Computed values

At the PBE0 level, ordered Hf0.75Zr0.25O2 (No. 38) (+5.4% shear strain between [010] and [100]) shows a calculated band gap of 6.49 eV.
According to MACE-MPA-0 (machine-learned potential), Sr2HfPbO6 (No. 25) (remark: without LO-TO splitting) has a highest zone-center phonon frequency of 695 cm⁻¹.